| Compound | Symmetry | System | Theory | Distance from Al to its nearest atom (at the core) [Å] | Löwdin charge of Al (at the core) [e] | Distance of its best site from the core's centre [Å] | Excess Voronoi volume of its best site in the clean core [%] |
|---|---|---|---|---|---|---|---|
| elemental tantalum (Ta) | Im-3m, No. 229 | Al_Ta at the 1/2⟨111⟩ screw dislocation, Burgers vector b = 1/2⟨111⟩, ξ = ⟨111⟩, linear defect density of 1 per 8.5 Å | GGA-PBEsol | 2.76 | -0.57 | 3.0 | 0.6 |